| compound | symmetry | system | functional | remark | result |
|---|---|---|---|---|---|
| reaction Al(C2H5)* → Al* + C2H5* on Al-terminated γ-TiAl(110) | - | - | r2SCAN+rVV10//rev-vdW-DF2 | the same calculation in rev-vdW-DF2 missed its lab check; the slab's lower magnetic state isn't used | activation barrier from the adsorbed reactant 1.34 eV |
| Si$_3$N$_4$(0001) (beta phase) with surface concentrations of 6.0 × 10¹⁴ F/cm² and 6.0 × 10¹⁴ NH/cm² | - | etch step (*N)SiF3 + *Si-F → *N-*Si + SiF4(g), where the two that stay were already bonded before the step (SiF4 leaving, with a neighbour's F; once the site has reacted with 2 HF), surface area of 1.50 nm² per cell | r2SCAN+rVV10 | - | zero-point correction to the reaction energy (to the separated products) -0.05 eV |
| niobium arsenide | I4$_1$md, tetragonal | free-standing (001) nanofilm (thickness 1.18 nm), thickness: 8 atomic layers, termination: asymmetric (Nb on top), top-side adsorbate: ordered O at 8.3 atoms/nm², temperature: 300 K, transport axis: in-plane <100> with the higher conductance | PBEsol on rescaled r2SCAN geometries | not checked against measurements | ballistic conductance per width (Fermi level shifted by -0.2 eV) 6.79 G₀/nm; ballistic conductance per width (Fermi level shifted by -0.1 eV) 6.18 G₀/nm; ballistic conductance per width (Fermi level shifted by +0.1 eV) 4.31 G₀/nm; ballistic conductance per width (Fermi level shifted by +0.2 eV) 4.55 G₀/nm |
| vacuum-separated ZrO$_2$ (111) slab containing 5 cation layers and constructed from the monoclinic structure (space group P21/c) | - | each surface carrying 4 added H$_2$O per 49 Å² | r2SCAN+rVV10 | not checked against measurements | effective coordination number in cation layer 1 (counted from the surface, mean of both faces) 6.7; effective coordination number in cation layer 2 (counted from the surface, mean of both faces) 6.7; effective coordination number in cation layer 3 (counted from the surface, mean of both faces) 6.7 |
| gas-phase reaction WO2(NMe2)2 → WO2(NMe2) + NMe2 | - | - | r2SCAN-D4//PBE0-D3(BJ) | not checked against measurements | bond dissociation enthalpy at 298 K 353.3 kJ/mol |
| Mo3Al | Pm-3n | F migration by the interstitial mechanism, at the highest saddle for diffusion in three dimensions, F next to 3 Mo and 2 Al | r2SCAN | - | vibrational energy ħω of F in the fixed host (lower of two modes across the path) 61 meV; vibrational energy ħω of F in the fixed host (higher of two modes across the path) 61 meV |
| reaction Mo((CH3)3CN)2N* → Mo((CH3)3CN)N* + (CH3)3CN* on Mo/N-terminated β-Mo2N(001) | - | - | optB88-vdW//rev-vdW-DF2 | the same calculation in rev-vdW-DF2 missed its lab check; the program warned about an electronic state; the saddle has no imaginary mode on a rigid slab | activation barrier from the adsorbed reactant 0.87 eV |
| clean (110) surface of RuAl | - | N atom (bonded to 2 C and Si) of intact adsorbed SiH(NMe2)3, surface concentration Γ = 1.00 nm⁻² | PBEsol ΔSCF on r2SCAN+rVV10 geometries | its lab check passed, but had no case like this; at best metastable, as a reacted form is lower; the hole is probably overscreened in this small cell; a charge-transfer final state, so the main line may lie higher | core-level N 1s binding energy (from the Fermi level, calibrated to one measured line) 399.74 eV |
| ordered Hf$_{0.5}$Zr$_{0.5}$O$_2$ | Pc, monoclinic | $\mathrm{O_{i}}$, polar orthorhombic, layer-by-layer Hf/Zr ordering on (001), defect charge -1, total spin 1/2, defect point group ≈ C1 | DD-PBE0 on HSE06 geometries | this charge is never the stable one | net spin on all the Hf atoms 0.01 electrons; net spin on all the O atoms 1.01 electrons; net spin on all the Zr atoms -0.02 electrons |
| a-C:H with 36 at.% H (modeled as C$_{96}$H$_{54}$) | - | one NO molecule, site of lowest insertion energy in one supercell, nearest atom of the unperturbed glass 1.66 Å from its center, tightest contact O–H 1.96 Å, thermal motion neglected | r2SCAN+rVV10 | the glass is a bond-switching model; the search can miss sites where the gas takes an electron or reacts | harmonic wavenumber of the guest with the glass held still (highest mode) 1720 cm-1; harmonic wavenumber of the guest with the glass held still (2nd highest mode) 340 cm-1; harmonic wavenumber of the guest with the glass held still (3rd highest mode) 230 cm-1; harmonic wavenumber of the guest with the glass held still (4th highest mode) 180 cm-1; harmonic wavenumber of the guest with the glass held still (5th highest mode) 140 cm-1; harmonic wavenumber of the guest with the glass held still (6th highest mode) 100 cm-1 |
| amorphous Al$_3$O$_3$N network | - | one He atom, saddle point at the diffusion bottleneck in one simulation cell, ring of 5 Al + 1 N + 4 O, center 1.67 Å from the nearest unperturbed host atom, closest contact d(He–O) = 2.00 Å | r2SCAN+rVV10 | a learned potential made the glass | Bader charge of He -0.06 e; largest displacement of an atom of the glass 0.43 Å; strain energy of the glass 0.44 eV |
| aluminum | Fm$\bar{3}$m, cubic | under uniaxial tension along [210], all other stress components relaxed | PBEsol | the same calculation in r2SCAN missed its lab check | ideal tensile strength (first peak of the true stress) 5.54 GPa |
| Mg and Si co-doped wurtzite GaN (8.33% and 8.33% of cation sites, respectively) | - | (0001) thin film under -2% biaxial strain, one quasirandom Ga$_{40}$Mg$_4$Si$_4$N$_{48}$ supercell, monodomain state | PBEsol | not checked against measurements | piezoelectric constant e33 0.54 C/m²; piezoelectric constant e31 -0.64 C/m²; piezoelectric constant e15 -0.42 C/m²; piezoelectric constant e31,f of a clamped film -0.77 C/m² |
| bare TiN(100) slab | - | reaction [C5H7O2]* + Ru(chd)(CO)3 → [C5H7O2]Ru(chd)(CO)2* + CO (Ru(chd)(CO)3 = tricarbonyl(1,3-cyclohexadiene)ruthenium) at a full inhibitor layer of acetylacetone (enol) (bound by Hacac → C5H7O2* + ½ H2; 3.4 per nm²), less one molecule per cell,, 10 Pa gas pressure, 1.78 nm² cell | transition-state theory on r2SCAN+rVV10 | not checked against measurements; from a constrained structure, not a true saddle; its electronic state is in doubt; the final products' energy is unknown; with estimated vibrations | log10 of the net rate per site in s⁻¹, ignoring competing reactions (150 °C) -24.9; log10 of the net rate per site in s⁻¹, ignoring competing reactions (250 °C) -20.5; log10 of the net rate per site in s⁻¹, ignoring competing reactions (350 °C) -17.5 |
| dissociation of SbO$_2$Br⁻ into SbOBr and O⁻ in the gas phase | - | - | ωB97M-V//ωB97X-D3(BJ) | not checked against measurements | dissociation energy at 0 K 4.12 eV |
| γ′-Cu$_3$Al | - | with b the longer of the a and b axes | r2SCAN | not checked against measurements | electron-phonon coupling constant λ 0.278; transport electron-phonon coupling constant λ_tr (along a) 0.259; transport electron-phonon coupling constant λ_tr (along b) 0.276; transport electron-phonon coupling constant λ_tr (along c) 0.290; logarithmic average phonon energy ω_log 17.7 meV |
| a-Si:H with 10 at.% H (H$_{12}$Si$_{108}$ model) | - | one Ne atom, within the 9-membered silicon ring at a single cell's bottleneck, centred 2.25 Å from the nearest atom of the undeformed glass, tightest contact 2.47 Å between Ne and Si | r2SCAN on r2SCAN+rVV10 geometries | not checked against measurements; a learned potential made the glass | barrier to permeation (highest point of the easiest path through the glass, relative to the free gas) 2.75 eV; barrier to diffusion (highest point of the easiest path through the glass, relative to the lowest site) 2.71 eV |
| low-density non-crystalline InGaZnO$_4$ (mass density 4.75 g/cm³) | - | O atom (bonded to 1 In and 2 Ga at 1.83 to 2.11 Å), defect-free quenched configuration #7 | HSE06 on r2SCAN geometries | such values missed their lab check; a learned potential made the glass | quadrupole coupling C_Q of ¹⁷O 6.01 MHz |
| Ta-terminated rock-salt TaN(111), 7 atomic planes thick, sandwiched between CsCl-type RuAl(110) | - | layers given from bottom to top, coincidence supercell of 8:12:8 surface cells, strain ≤ 3%, close-packed directions rotated by 7° then 7° from one crystal to the next | PBEsol | the same calculation in r2SCAN missed its lab check; an idealized interface | work of adhesion (between the TaN and the upper RuAl) 5.31 J/m² |
| monoclinic HfO2 | P21/c | Br on O's site, on the O site with 3 Hf neighbours at a mean 2.08 Å, net spin 0 μB at charge +1 and 1 μB at charge 0 | DD-r2SCAN | - | mass-weighted displacement ΔQ between the charge states (+1/0) 2.51 amu^½ Å; largest displacement of an atom between the charge states (+1/0) 0.18 Å |
| Al$_2$Ca intermetallic | Fd$\bar{3}$m, cubic | $\mathrm{Ca_{i}}$ | RPBE + transition-state theory with r2SCAN vibrations | the same calculation in r2SCAN missed its lab check on diffusion in compounds; its lowest form is Ca on Al's site plus Al interstitial; a lower path may exist | log10 of the defect's own diffusion coefficient in cm²/s at 300 °C -13.6 |
| gas-phase dissociative ionization e⁻ + SiH2(nBu) → SiH2⁺ + nBu + 2 e⁻ | - | - | PBE0-D3(BJ)//ωB97X-D3(BJ) | not checked against measurements | thermochemical threshold energy at 0 K 11.69 eV |
| reaction Rh(hfac)(CO)2* → Rh(CF3C(O)CC(CF3)O)(CO)2* + H* on Rh(211) | - | hfac: hexafluoroacetylacetonate | harmonic transition-state theory on RPBE//rev-vdW-DF2 | - | log10 of the forward rate constant in s⁻¹ (200 °C) -2.1; log10 of the forward rate constant in s⁻¹ (300 °C) 0.5; log10 of the forward rate constant in s⁻¹ (400 °C) 2.4; log10 of the backward rate constant in s⁻¹ (300 °C, per site at unit coverages) -2.9; log10 of the reaction probability per collision from the gas (300 °C) -5.4 |
| amorphous In-Ga-Zn oxide (In:Ga:Zn = 2:1:2) | - | O atom (bonded to 2 Ga and 1 Zn at 1.87 to 2.05 Å), defect-free, quenched sample 2 | HSE06 on r2SCAN geometries | such values missed their lab check; a learned potential made the glass | quadrupole coupling C_Q of ¹⁷O 4.57 MHz |